DFT results

MgO:Zn (rock salt, 1 Zn_Mg in 16 f.u.), cell relaxed at zero pressure by HSE06 on r2SCAN+rVV10 geometries (remark: not checked against measurements) -> energy with respect to 0.937 rock-salt MgO + 0.063 wurtzite ZnO 14.8 meV per formula unit